Calculated properties

Calculations on gallium-site vanadium in InGaZnO4 in P2/m, No. 10 (with its cations ordered, net spin 1 μB at charge +1 and 2 μB at charge 0) with HISS (remark: this method missed its lab check) yield a transition level ε(+1/0) measured from the VBM of 2.68 eV and a transition level ε(+1/0) measured down from the CBM of 1.37 eV.